When ScBr2Cl [C2/m, No. 12] is calculated with r2SCAN+rVV10, the convex hull distance ΔE_hull is 6 meV per atom, the cohesive energy is 4.26 eV/atom and the mass per unit volume is 3.43 g/cm^3.
When Ti6Rh7Ga16 [Fm-3m, No. 225] is calculated with DFT-r2SCAN, the Ti 3d PDOS per atom integrated over occupied states is 2.9, the titanium 3d band centre (filled states only, Fermi level at zero) is -1.37 eV, the Rh 4d PDOS per atom integrated over occupied states is 8.4, the rhodium 4d band centre (filled states only, Fermi level at zero) is -2.89 eV, the Ga 4s PDOS per atom integrated over occupied states is 1.0 and the gallium 4s band centre (filled states only, Fermi level at zero) is -7.20 eV.
When Rh2TiAl [Fm-3m, No. 225] is calculated with DFT-r2SCAN, the wavelength of the reflectance dip is 500 nm and the reflectivity at the bottom of the spectral dip is 39 %.
When NaSbPo2 [C2/c] is calculated with r2SCAN+rVV10, the real part of the dielectric constant at a wavelength of 633 nm is 9.8 and the dielectric loss factor ε″ at 633 nm wavelength is 31.
When Ag2ZrF7 [C2/c] is calculated with DFT-r2SCAN, the formation enthalpy is -2.66 eV/atom.
When CsHgAsO4 [P-1, No. 2] is calculated with DFT-r2SCAN, the convex hull distance ΔE_hull is 0.0 meV per atom, the cohesive energy is 3.52 eV/atom, the mass per unit volume is 5.68 g/cm^3 and the ΔE_f with SOC is -1.324 eV/atom.
We ran DFT-r2SCAN on Na3PaS4 [Cmmm] and found that its r²SCAN energy gap without spin-orbit interaction is 1.83 eV.
We ran DFT-r2SCAN on Ti2VW [F-43m, No. 216] and found that its V/N is 15.7 Å^3/atom.